Calculated properties

ωB97M-V without VV10//ωB97X-D3(BJ) run on gaseous AuCl(CNMe), name: chloro(methyl isocyanide)gold (remark: not checked against measurements) finished: mean static electronic polarisability = 12.2 Å3
DFT-LDA run on tetragonal (P42/nmc) HfO2 with Si on 12.5% of the cation sites, with the dopants filling adjacent cation planes in turn, normal to the polar phase's a axis, stress-free, Hf28Si4O64 cell (remark: not checked against measurements; the tetragonal cell is distorted, and is tetragonal only on average) finished: mean high-frequency relative permittivity = 4.96
ωB97M-V//ωB97X-D3(BJ) run on the gas-phase dissociation c-C4F8 → c-C4F7 + F, parent molecule: octafluorocyclobutane (remark: not checked against measurements) finished: BDE at 0 K = 4.87 eV
DFT-LDA run on SrTiO3 in the perovskite structure with 1 H_i and 1 Ti-site In per 4 f.u., lowest arrangement found, stress-free, space group P1, pseudocubic axes a ≤ b ≤ c, single domain at 0 K and fixed strain (remark: the same calculation in r2SCAN+rVV10 missed its lab check; the cell is polar, so this may be a frozen ferroelectric's response; omits the quantum motion that keeps real SrTiO3 non-polar) finished: large-signal permittivity along b over ±1 MV/cm = 89.2, induced polarisation along the b axis at 1 MV/cm, in the stiffer sense = 7.57 μC/cm², energy stored per unit volume in a 1 MV/cm field along the stiffer of the ±b directions = 3.33 J/cm³, induced polarization along b at 1 MV/cm for the field polarity with the larger response = 8.06 μC/cm², energy-storage density W at E = 1 MV/cm (E ∥ b, softer polarity) = 3.56 J/cm³
ωB97M-V/SMD//B3LYP-D4 run on third intermediate in the aqueous cleavage of the In-As bond of In(OH)2(H2O)-AsH2 (a cluster model of InAs) by H2SO4, 3 further explicit waters, etchant at 1 mol/L, its parts already together, a path on which the metal first binds the new group; at this point: with the bond whole and a new group other than water on the metal finished: Wiberg index of the scissile In–As bond to the leaving group = 0.60, partial charge on the central In from IAO population analysis = 1.42 e, leaving-arsenic IAO charge = 0.33 e
ωB97M-V/C-PCM//B3LYP-D4 run on aqueous oxidation of the Ge-Ge bond of GeH2(GeH3)-GeH3 (a cluster model of germanium) by H2O2 with H3O⁺, 3 further explicit waters, etchant at 1 mol/L, its parts already together, one-step oxidation (remark: this method missed its lab check) finished: Gibbs free energy of the reactant complex relative to the separated reactants at 25 °C = 38.5 kJ/mol, relative free energy of the product complex (PC) at 25 °C, with the sum of the isolated reactants set to zero = -332.1 kJ/mol
a collision-limit estimate on CCSD(T)//PBE0-D3(BJ) run on gas-phase reaction BMe2(NEt2) → BMe(NEt2) + Me (remark: not checked against measurements) finished: log10(k∞,max/s⁻¹) at 200 °C = -27.9, log10(k∞,max/s⁻¹) at 300 °C = -19.7, log10(k∞,max/s⁻¹) at 400 °C = -14.0
r²SCAN on r²SCAN+rVV10 geometries run on Ru(0001) (clean surface), C atom (bonded to 2 H, C and S) of intact adsorbed EtSH, coverage 0.99 per nm² (remark: at best metastable, as a reacted form is lower) finished: Bader atomic charge q(C) in the electronic ground state = -0.11 e, QTAIM charge of C in the presence of the core hole, including the hole's charge = -1.08 e, adsorbate's uptake of Bader electrons in response to core ionisation (overstates the charge transfer) = 0.68
r²SCAN-D4//ωB97X-D3(BJ) run on polar dissociation of an isolated BFCl2 molecule to BCl2⁺ and F⁻ by electron impact (remark: not checked against measurements) finished: thermochemical threshold at 0 K = 11.11 eV
HSE06 hybrid DFT run on Al2O3 on In0.5Ga0.5As(001) with As termination, Al atom (bonded to 3 O at 1.81 to 1.85 Å and 1 As at 2.43 Å; 1.1 Å into the amorphous Al2O3 from the interface) in a stack (remark: one small model of the interface; the alloy is an ordered stand-in) finished: ground-state IAO charge of Al = 1.09 e
r²SCAN ΔSCF run on IGZO (InGaZnO4) in P2/m, F_i defect, Ga and Zn ordered in rows, charge -1, atom: O with 2 Ga at 1.83 to 2.02 Å and 2 Zn at 2.07 to 2.08 Å, 2.4 Å from the defect (remark: such values missed their lab check) finished: ΔEB(O 1s) relative to the same site in the perfect lattice = -0.72 eV, O 1s core-level binding energy shift relative to the average over O sites in the perfect crystal = -0.64 eV, O 1s initial-state CLS vs. the equivalent site in defect-free bulk = -0.78 eV, final-state contribution to the O 1s core-level shift relative to the same site in the perfect crystal = 0.06 eV
r²SCAN+rVV10//rev-vdW-DF2 run on reaction Al(CH3CH(CH3)O)(C2H5)* → Al(CH3CH(CH3)O)* + C2H5* on Al-terminated γ-TiAl(110) (remark: the same calculation in rev-vdW-DF2 missed its lab check; the slab's lower magnetic state isn't used; the top lies below the separated reactants or products) finished: activation energy from the adsorbed reactant = 0.90 eV
scalar-relativistic MP2 run on an isolated pair of neutral Cl and Cs atoms, lowest electronic state found, relative to the separate atoms (remark: not checked against measurements) finished: interatomic potential at 0.4 Å = 3019.7 eV, interatomic potential at 0.45 Å = 2202.3 eV, interatomic potential at 0.5 Å = 1656.9 eV, interatomic potential at 0.6 Å = 972.6 eV, interatomic potential at 0.7 Å = 590.4 eV, interatomic potential at 0.8 Å = 383.7 eV
rev-vdW-DF2 run on TiSi2(131) surface step TiCl2(ad) → TiCl(ad) + Cl(ad) (Strukturbericht C54, Si/Ti-terminated, cell edges a < b < c) (remark: this method puts whole depositions too far uphill) finished: surface reaction energy ΔE, each adsorbate in its own cell = 0.85 eV
r2SCAN meta-GGA run on amorphous multicomponent oxide with In, Ga and Zn cations in a mole ratio of 5:1:3, Zn atom (bonded to 5 O; 3.06 Å from the defect) at interstitial H (charge -1; as H on metal; nearest metals In at 1.9 Å, In at 2.1 Å, Ga at 2.2 Å, Zn at 3.0 Å and Zn at 3.1 Å) (remark: such values missed their lab check; a learned potential made the glass; usually not the lowest form at this charge) finished: ⁶⁷Zn quadrupolar coupling constant C_Q = 12.5 MHz, quadrupolar asymmetry parameter ηQ = 0.42
r²SCAN+rVV10//rev-vdW-DF2 run on transfer of one (CH3)3CN ligand from adsorbed Mo((CH3)3CN)2 to the Mo(111) surface (leaving adsorbed Mo((CH3)3CN)) (remark: this method puts whole depositions too far uphill) finished: surface reaction energy ΔE, each adsorbate in its own cell = 0.76 eV
B2GP-PLYP-D3(BJ)//ωB97X-D3(BJ) run on dissociative electron attachment to gas-phase Ga(allyl) yielding allyl⁻ and Ga (remark: not checked against measurements) finished: thermochemical threshold at 0 K = 1.86 eV
rev-vdW-DF2 run on CHCHC/TaSi2(10-12) (Si-terminated) (remark: this method missed its lab check; the surface itself rearranges) finished: formation energy referenced to gas-phase CH4 and H2 = 2.58 eV
PBE0-D3(BJ)//ωB97X-D3(BJ) run on WCl2⁺ + NH2⁻ channel in the electron-impact ion-pair dissociation of gas-phase WCl2(NH2) (remark: not checked against measurements) finished: thermochemical threshold at 0 K = 11.71 eV
RPBE//r²SCAN+rVV10 run on otherwise clean silicon (001)-(2×1) surface, reaction BCl* → B* + Cl* (decomposition of an adsorbed fragment; the group's Cl moves to a surface Si atom that is bonded to its site) bridging neighbouring atoms of two dimers in one row (Si and Si), 2.36 nm² cell (remark: r2SCAN+rVV10 missed its lab check on barriers; a state with two lone dangling bonds may have a lower, spin-polarized form; the surface rearranged as it relaxed) finished: forward reaction barrier, Ea,fwd = 1.07 eV, reverse activation energy = 1.13 eV
r²SCAN+rVV10 run on (0001)-oriented SiC (4H polytype) with one hydrogen atom bonded to each uppermost silicon atom, band of the antisymmetric Si-C stretch of CH3 bonded to Si (mixed with the rock of CH3 bonded to Si; 2 modes per cell) at the reacting site after the step Si-H* + SiMe3(NMe2) → Si-SiMe3* + HNMe2, 1.0 nm² cell (remark: the product may have lower forms) finished: intensity-weighted average harmonic wavenumber = 681 1/cm
r²SCAN+rVV10 run on a-HfO2 with a surface OH coverage of 6.7 per nm², reaction [C5H7O2]* + Hf(MeCp)2Me(OMe) → Me* + [C5H7O2]Hf(MeCp)2(OMe)* (Hf(MeCp)2Me(OMe) = methoxo(methyl)bis(methylcyclopentadienyl)hafnium) at a full inhibitor layer of acetylacetone (enol) (bound by Hacac + OH* → C5H7O2* + H2O; 3.3 per nm²), less one molecule per cell,, 1.19 nm² cell (remark: not checked against measurements; a product has no bond to the surface, and might desorb; one patch of a glass that a learned potential made) finished: reaction energy to the adsorbed products, relative to the separated reactants = 0.38 eV
r²SCAN+rVV10 run on amorphous SiOC (9 at.% C, no H, modeled as Si42C10O64), reaction Si-O + H2O → Si-OH + H-O of one molecule with one Si-O bond, at one 1.63 Å bond picked as typical, with the attacked Si bonded to 4 O, and the leaving O to 2 Si at an angle of 134° to the bond, in the product (remark: the glass is a bond-switching model; the attacked bond doesn't fully break) finished: net Bader charge of the silicon atom under attack = 3.26 e, partial charge (Bader) on the leaving O = -1.51 e, Bader charge of the molecule-derived O = -1.44 e, Bader charge on the transferred H atom = 0.69 e
PBE0-D3(BJ)/SMD//B3LYP-D4 run on aqueous reaction of HCl with Sn(OH)3-NHSn(OH)3 (a model cluster for the oxidised surface of tin nitride) that breaks the Sn–N bond, 3 further explicit waters, etchant at 1 mol/L, its parts already together, a path on which the metal first binds the new group (remark: this method missed its lab check; the metal has fewer neighbors than in many solids, so may react far more easily than its film; the metal may hold too few waters; ωB97M-V's barriers on metals are below measured ones; forms with a further bridge, which can be much lower, were left out) finished: Gibbs free energy barrier at 25 °C (largest rise from the reactants or any preceding minimum) = 51.2 kJ/mol, common logarithm of the transition-state theory (TST) rate per bond per second with 1 molar pre-associated etchant at 25 °C = 3.8